crystal, system, functional, remark, result
amorphous SiO2 with 4.1 OH per nm², "band of the antisymmetric Si-O stretch of O bonded to two Si (the higher in wavenumber of 2 such; one mode per cell) at the reacting site after the step O-H* + O-SiH3* → (O)2SiH2* + H2 (earlier: SiH3(NiPr2) binds at O-H and loses NiPr2 as HNiPr2), 1.5 nm² cell", PBEsol, "not checked against measurements; one small patch, and a learned potential made the glass; the product may have lower forms; rough, from few k-points", in-plane infrared intensity Ix + Iy per cell 550 km/mol
Si(001)-(2×1) surface terminated with hydrogen except at the reaction site, "band of the Ge-Si stretch of SiH2 bonded to C and Ge (one mode per cell) at the reacting site after the step SiH3CH3(g) → SiH2CH3* + H* (at the two atoms of one dimer (bare Ge and bare Ge)), lateral cell size 2.4 nm²", PBEsol, not checked against measurements; the product may have lower forms, out-of-plane IR intensity per cell 0.0 km/mol